formula  space group  functional  calculated direct band gap [eV]  density ρ [g/cc]  decomposition energy (negative if stable) [meV atom⁻¹]
LiFe<sub>2</sub>OsO<sub>6</sub>  #146  HSE06 hybrid DFT  2.78  6.53  28